The band of the bend of SiH bonded to three Si (18 modes per cell) on Si(111) with 100% of its topmost atoms present as Si–H (one H each) (cell covering 1.2 square nanometres) was studied in r2SCAN+rVV10 (remark: not checked against measurements; this method's intensities are noisy on Si and Ge, and weak ones by twofold or more), where its infrared intensity per cell for polarization perpendicular to the surface equals 0.1 km/mol.
The band of the antisymmetric C-H stretch of CH3 bonded to Si (6 modes per cell) at the reacting site after the step O-H* + SiMe3Cl → O-SiMe3* + HCl on hydroxyl-covered (0001) face of alpha-Al2O3 with 15.3 bridged OH groups/nm² (cell covering 1.4 square nanometres) was studied in r2SCAN+rVV10 (remark: not checked against measurements; the product may have lower forms), where its infrared intensity per cell for polarization perpendicular to the surface equals 28 km/mol.
The band of the symmetric Ru-C stretch of CH bonded to two C and Ru (one mode per cell) at the reacting site after the step O-H* + Ru(EtCp)(dmpd) → O-Ru(EtCp)* + Hdmpd (dmpd = 2,4-dimethylpentadienyl) on α-cristobalite SiO2(101) with 4.9 single silanols per nm² (1.6 nm² cell) was studied in r2SCAN+rVV10 (remark: not checked against measurements; the product may have lower forms; less sure, as it couples to atoms that were held), where its infrared intensity per cell for polarization perpendicular to the surface equals 1.4 km/mol.
Within rev-vdW-DF2, the band of the symmetric N-H stretch of NH2 bonded to Si (one mode per cell) at the reacting site before the step N-HfCl3* + NH3 → N-HfCl2(NH2)* + HCl (earlier: HfCl4 binds at N-H and loses Cl as HCl) on β-Si3N4(0001) surface terminated with 6.0 NH2 and 6.0 NH per nm² (cell covering 1.5 square nanometres) (remark: not checked against measurements) is found to have an infrared intensity per cell for polarization perpendicular to the surface of 2.4 km/mol.